Computed values

* pristine Mo(110), ordered monolayer of the sulfonic acid C18H38O3S (R-SO3H → RSO3* + ½ H2, R = octadecyl): r2SCAN+rVV10 on rev-vdW-DF2 geometries (remark: this kind of calculation missed its lab check) grafting density giving the lowest per-molecule energy (of 3.58, 4.09 and 4.77) 4.77 molecules/nm²
* rock-salt SnAs: r2SCAN + SOC + Boltzmann transport (remark: the same calculation in r2SCAN missed its lab check; the phonons aren't converged) electron mean free path at 295 K, ρλ/ρ_ph 9.88 nm, current-weighted electron mean free path at 295 K 10.1 nm
* a-In–Ga–Zn–O with cation ratio In:Ga:Zn = 2:1:2, O atom (of those within 4 Å) whose 1s level changes most at an O vacancy (charge +2): r2SCAN ΔSCF (remark: not checked against measurements; a learned potential made the glass; some sites include a lasting rearrangement of the glass) 1σ spread of the O 1s core-level binding-energy shift over 16 sites 0.50 eV
* Si4O5N2 (amorphous), reaction Si-N + NH3 → Si-NH2 + H-N of one molecule with one Si-N bond, mean over 3 typical bonds: rev-vdW-DF2 on r2SCAN+rVV10 geometries (remark: the same calculation in r2SCAN+rVV10 missed its lab check on reaction energies; a learned potential made the glass; at some sites the attacked bond doesn't fully break) energy change on reaction, starting from the free gas and the gas-free glass (negative when favoured) 1.81 eV
* interstitial oxygen in amorphous indium gallium zinc oxide (In:Ga:Zn = 1:1:4), Fermi level at the conduction band minimum, against ½O2: DD-PBE0 (remark: a learned potential made the glass; not checked against measurements, and a related check on crystals missed) root-mean-square deviation of the formation energy from its site average, charge 0 0.22 eV, root-mean-square deviation of the formation energy from its site average, charge -2 0.40 eV
* gaseous ZrCl(NH2)2, name: diamidochlorozirconium: binary-encounter-Bethe (BEB) theory on Hartree-Fock orbitals with an ωB97M-V threshold (remark: not checked against measurements; Hartree-Fock's electronic state may differ from DFT's) electron-impact TICS at 8 eV 0.293 Å², electron-impact TICS at 10 eV 0.665 Å², electron-impact TICS at 12 eV 1.16 Å², electron-impact TICS at 15 eV 2.83 Å², electron-impact TICS at 20 eV 5.76 Å², electron-impact TICS at 30 eV 9.50 Å²
* gaseous Ru(hfac)2(CO)2, 10 Pa in 100 Pa of N2, hfac: hexafluoroacetylacetonate: unimolecular rate theory on r2SCAN-D4//PBE0-D3(BJ) (remark: the same calculation in ωB97M-V missed its lab check on main-group rates) decadic logarithm of the maximum total rate coefficient for single-step unimolecular decomposition in s⁻¹ at 100 °C -10.2, decadic logarithm of the maximum total rate coefficient for single-step unimolecular decomposition in s⁻¹ at 200 °C -4.3, decadic logarithm of the maximum total rate coefficient for single-step unimolecular decomposition in s⁻¹ at 300 °C -0.4, decadic logarithm of the maximum total rate coefficient for single-step unimolecular decomposition in s⁻¹ at 400 °C 2.3, lower bound on the temperature at which the total one-step unimolecular decomposition rate reaches 0.01 s⁻¹ 255 °C
* breakdown of Al(CH3)2Cl2 already adsorbed on Al-terminated θ-CuAl2(001) into co-products Al(CH3)Cl2* and CH3*: harmonic transition-state theory on r2SCAN+rVV10//rev-vdW-DF2 (remark: the same calculation in rev-vdW-DF2 missed its lab check on barriers) lg(k_fwd/s⁻¹) at 200 °C 4.3, lg(k_fwd/s⁻¹) at 300 °C 5.6, lg(k_fwd/s⁻¹) at 400 °C 6.5, log10 of the reverse rate coefficient in s⁻¹ per surface site at 300 °C, for unit coverages of the reacting species 5.2
* CH3NH2(ads) on Si-terminated TiSi2(111), C54 phase: optB88-vdW//rev-vdW-DF2 (remark: the same calculation in rev-vdW-DF2 missed its lab check) adsorption energy E_ads (negative = bound) -0.87 eV, energy of formation from CH4(g), NH3(g) and H2(g) 0.16 eV
* electron-impact ion-pair formation from gas-phase TaOF giving TaO⁺ and F⁻: ωB97M-V//ωB97X-D3(BJ) (remark: not checked against measurements; spin-contaminated) thermodynamic threshold energy at 0 K 10.64 eV
* amorphous Si2N2O functionalized with NH2 at 1.7/nm², OH at 3.4/nm² and NH at 3.4/nm², reaction O-[C3H9Si]* + MoO2Cl2 → O-MoOCl2(O[C3H9Si])* at a full inhibitor layer of (dimethylamino)trimethylsilane (bound by SiMe3(NMe2) + H* → SiC3H9* + C2H7N; 2.5 per nm²), 1.18 nm² cell: optB88-vdW//r2SCAN+rVV10 (remark: not checked against measurements; its edge-sharing tetrahedra may be unusually reactive; one patch of a glass that a learned potential made; the slab has a lower form) apparent activation energy relative to the separated reactants 1.26 eV, E_a from the adsorbed state 1.80 eV, reaction energy with the products still adsorbed, referenced to the separated reactants -0.26 eV
* H_i near the a-Al2O3/a-InGa3Zn2O8 interface, 1.9 Å into the amorphous Al2O3 from interface 1, bonded to 1 O at charge +1, bonded to 1 Ga at charge -1, Fermi level at the VBM of amorphous InGa3Zn2O8, against H2 molecules: HSE06 (remark: one site in one model; its depth differs with its charge; not checked against measurements) defect formation energy E_f for q = -1 4.10 eV
* gaseous CHFI, name: fluoroiodomethyl radical: ωB97X-D3(BJ) C–H distance 1.086 Å, C–F distance 1.333 Å, C–I distance 2.054 Å, ∠F–C–H 114 degrees, ∠F–C–I 116 degrees, ∠H–C–I 118 degrees
* amorphous GaZnO_x (Ga/Zn = 1/1), O atom (bonded to 2 Ga and 1 Zn at 1.83 to 2.02 Å), defect-free, quenched sample 2: r2SCAN with semicore states (remark: such values missed their lab check; a learned potential made the glass) ¹⁷O QCC (C_Q) 4.53 MHz
* intermetallic SrHg2 [P6/mmm, no. 191], r2SCAN structure: PBEsol (remark: the lattice has imaginary phonons at 295 K in one or more functionals) average Fermi velocity 6.91 ×10⁵ m/s
* the reaction Ru(C2H5)Cp(CO)2* + H* → RuCp(CO)2* + C2H6* on Ru(0001): rev-vdW-DF2 (remark: this method puts whole depositions too far uphill) ΔE_rxn (species adsorbed separately) -0.83 eV